Simulation summary

amorphous indium gallium zinc oxide with an atomic ratio of In:Ga:Zn = 1:3:2 (in the absence of defects) was studied in r2SCAN ΔSCF (remark: such values missed their lab check; a learned potential made the glass), where its change in the mean binding-energy difference O 1s less Ga 2p (relative to crystalline β-Ga2O3, mean over 6 quenched samples) equals -0.19 eV, its change in the mean binding-energy difference O 1s less Ga 2p (relative to crystalline β-Ga2O3, lowest of 6 quenched samples) equals -0.27 eV, its change in the mean binding-energy difference O 1s less Ga 2p (relative to crystalline β-Ga2O3, highest of 6 quenched samples) equals -0.10 eV, its run-to-run scatter (1σ, 6 melt-quench runs) of the change in average ΔE$_B$(O 1s − Ga 2p) equals 0.07 eV, its change in the mean binding-energy difference O 1s less In 3d (relative to crystalline In2O3, mean over 6 quenched samples) equals 0.23 eV and its change in the mean binding-energy difference O 1s less In 3d (relative to crystalline In2O3, lowest of 6 quenched samples) equals 0.05 eV.